Calculated properties

r²SCAN run on (211)-oriented Ta2Be surface (I4/mcm, No. 140) finished: vacuum work function = 4.5 eV
r2SCAN, with faces that PET-OMat relaxed and DFT didn't run on rock-salt ScS (Fm-3m, No. 225) finished: energy of formation for a particle size of 5 nm, from surface slabs optimised solely by an ML potential = -2.046 eV per atom
r2SCAN+D4 run on HgCd2Cl6 (P-1) finished: density ρ = 4.59 g/cm³, ΔE vs. competing phases = 11 meV atom⁻¹
rev-vdW-DF2 run on 1T-TiS2 finished: magnetic moment per atom = 0.0 μ_B/atom
GGA-PBEsol run on cation-first GaInAsSb-on-InAs heterojunction at a strain of −1% finished: magnitude of the barrier strain = 1.12 %
r²SCAN run on Sr3La4Cu7O21 (R3, No. 146) finished: volume = 11 Å3/atom
r2SCAN run on SnSe (dopant: Na, doping density: 10^18.65/cm³, growth: 430 °C at anion share 1) finished: log₁₀(p/cm⁻³) = 19.83, acceptor ionisation energy = 0.00104 eV, log10 of the compensating charge concentration in cm⁻³ = 12.75, log10 of the solubility limit in cm⁻³ = 20.25, chemical-potential supersaturation = -0.319 eV
r²SCAN run on CaLa2TiO6 (R-3, No. 148) finished: compression modulus = 130 GPa